Calculated properties

r²SCAN gives Ir3 Sc1 in I4/mmm an atomic volume of 15.1 Å³ per atom.

r²SCAN predicts that Cr1 Ta1 Zn1 in R3̄m has an atomic volume of 14.4 Å³ per atom.

r²SCAN predicts that Ga3 La2 Pt4 Y1 in P4̄m2 has an atomic volume of 20.9 Å³ per atom.

r²SCAN predicts that C2 La3 N3 Rh2 in I4/mmm has an atomic volume of 14.6 Å³ per atom.

r²SCAN gives V3CrRu4 in Pmmm an atomic volume of 13.4 Å³ per atom.

r²SCAN gives TiAu4Al in C2/m an atomic volume of 16.6 Å³ per atom.

r²SCAN gives Ca1 Cs4 O12 Pu3 in Im3̄m an atomic volume of 16.8 Å³ per atom.

r²SCAN gives La3 Ni1 Pt2 Sn3 in P6̄2m an atomic volume of 23.4 Å³ per atom.

r²SCAN predicts that Cd1 Na2 O4 Ti1 in I4̄ has an atomic volume of 15.0 Å³ per atom.

r²SCAN predicts that Au1 Cu2 Ge4 in C2/m has an atomic volume of 17.1 Å³ per atom.

r²SCAN predicts that Au1 Mg2 Sc1 in P4mm has an atomic volume of 20.5 Å³ per atom.

r²SCAN predicts that Mn2CoRhAs2 in Pm has an atomic volume of 14.1 Å³ per atom.